- AlNiIrMn in Pmmm, orthorhombic: MS-B86bl (remark: doubtful: it relaxed to a cell whose proportions differ from the given one's by over 8%) density of states within about 0.2 eV of the Fermi level 0.389 states/eV per atom, mean Fermi velocity 4.351 10⁵ m/s, spin polarisation near the Fermi level 8.01 %, largest spin moment on one atom 3.678 μB
- Cu2Mo2Nb3 in R3m, rhombohedral, P = 3 GPa: GGA-PBEsol (remark: doubtful: the average over energy may be far from the value at the Fermi level itself, and can even change the other way) density of states within about 0.2 eV of the Fermi level 1.106 states/eV per atom
- YPt2Al in P63/mmc: MS-PBEl density of states within about 0.2 eV of the Fermi level 0.549 states/eV per atom
- Ti2MoSeTe5 in Cm: rVV10 density of states within about 0.2 eV of the Fermi level 0.952 states/eV per atom
- beta-ZrSi in Cmcm, +2.25% uniaxial strain along [100]: DFT-LDA density of states within about 0.2 eV of the Fermi level 0.266 states/eV per atom, mean Fermi velocity 4.812 10⁵ m/s, energy relative to the unstrained cell 4.472 meV/atom, uniaxial stress, positive in tension 3.848 GPa
- 1T-tungsten(IV) selenide: rev-vdW-DF2 density of states within about 0.2 eV of the Fermi level 0.403 states/eV per atom, mean Fermi velocity 4.052 10⁵ m/s
- Co2Ca2N3 in C2/m, monoclinic: MVS density of states within about 0.2 eV of the Fermi level 0.479 states/eV per atom, spin polarisation near the Fermi level 1.88 %, largest spin moment on one atom 1.857 μB
- Pd3CuO in Pm-3m: BEEF-vdW density of states within about 0.2 eV of the Fermi level 0.623 states/eV per atom
- Au2Cu3Pd3 in Cmmm, orthorhombic, biaxially strained by -1% in the (001) plane: GGA-PBEsol density of states within about 0.2 eV of the Fermi level 0.459 states/eV per atom, energy relative to the unstrained cell 1.532 meV/atom, mean in-plane stress, positive in tension -1.825 GPa
- TaP in Cmcm: DFT-LDA density of states within about 0.2 eV of the Fermi level 0.464 states/eV per atom, mean Fermi velocity 4.651 10⁵ m/s
- Cr3MoNbC2 in Cm, monoclinic, -2% strain applied along the [001] axis: GGA-PBEsol (remark: doubtful: the average over energy may be far from the value at the Fermi level itself, and can even change the other way) density of states within about 0.2 eV of the Fermi level 0.627 states/eV per atom
- Ga2IrLa in Cmcm, orthorhombic: HSE density of states within about 0.2 eV of the Fermi level 0.491 states/eV per atom
- YScTi2V2Ir4 in C222, -4.5% biaxial strain in the (001) plane: GGA-PBEsol density of states within about 0.2 eV of the Fermi level 0.627 states/eV per atom, energy relative to the unstrained cell 56.87 meV/atom, mean in-plane stress, positive in tension -11.17 GPa
- Ga4Rh2Sc in R-3m, rhombohedral: HSE12s density of states within about 0.2 eV of the Fermi level 0.354 states/eV per atom
- PdNO2F6 in Cmmm, orthorhombic: r²SCAN+D3(BJ) density of states within about 0.2 eV of the Fermi level 0.517 states/eV per atom, spin polarisation near the Fermi level -92.32 %, largest spin moment on one atom 0.390 μB
- InGaSb2 in P4/mmm, +1% uniaxial strain along [110]: SCAN density of states within about 0.2 eV of the Fermi level 0.558 states/eV per atom, mean Fermi velocity 9.182 10⁵ m/s